First-principles data

compound & system & method & remark & result \\
\hline
the aqueous cleavage of the Si-Si bond of SiF3-SiH2F (a cluster model of silicon) by HF2⁻ & 3 further explicit waters, etchant at 1 mol/L, associative path & LC-ωPBE-D3(BJ)/SMD//B3LYP-D4 & this method missed its lab check & Int3 adduct free energy vs. free reactants (25 °C) -17.6 kJ mol⁻¹; Gibbs energy of the fourth transition state relative to the separated reactants (Si-Si breaks and H transfer, 25 °C) 50.2 kJ/mol; free energy of the product complex with respect to the isolated reactants at 25 °C -161.9 kJ mol⁻¹ \\
the aqueous cleavage of the Si-O bond of SiF3-OGa(OH)2(H2O) (a cluster model of a silicate of Ga) by HF & 3 further explicit waters, etchant at 1 mol/L, associative path & LC-ωPBE-D3(BJ)/SMD//B3LYP-D4 & this method missed its lab check; includes the metal's uptake of water; the metal may hold too few waters; forms with a further bridge, which can be much lower, were left out & Int3 adduct free energy vs. free reactants (25 °C) -23.2 kJ mol⁻¹; free energy of the adduct INT4 relative to the isolated reactants at 25 °C -21.3 kJ mol⁻¹; relative free energy ΔG of the Si–O bond-breaking transition state TS5 at 25 °C (separated reactants taken as zero) 14.7 kJ mol⁻¹; free energy of the product complex with respect to the isolated reactants at 25 °C -3.9 kJ mol⁻¹ \\
Ge–Ge bond scission by OH⁻ in water for the germanium model cluster Ge(OH)2F–GeH3 & associative pathway, 3 additional explicit waters, etchant concentration 1 mol/L & ωB97M-V/C-PCM//B3LYP-D4 & this method missed its lab check & relative free energy ΔG of the bond-cleaved intermediate Int3 bearing a new group on the centre at 25 °C (separated reactants taken as zero) 34.9 kJ mol⁻¹; ΔG(TS4) vs. separated reactants (H transfer, 25 °C) 35.3 kJ mol⁻¹; free energy of the product complex with respect to the isolated reactants at 25 °C -52.9 kJ mol⁻¹ \\
NH3-assisted hydrolysis of the Si–O bond in the SiO2 cluster model Si(OSiH3)3-OH in aqueous solution & associative pathway, 3 additional explicit waters, etchant concentration 1 mol/L & PBE0-D3(BJ)/SMD//B3LYP-D4 & this method missed its lab check; a structure keeps a stray imaginary mode & Int3 adduct free energy vs. free reactants (25 °C) 51.8 kJ mol⁻¹ \\